First-principles data

DFT (r2SCAN) gives RhIrPd2 (R3m, rhombohedral) a L* (CIELAB colour) of 88, a colour parameter a* of 0.00, a b* value of 3 and a chroma (C*ab) of 3.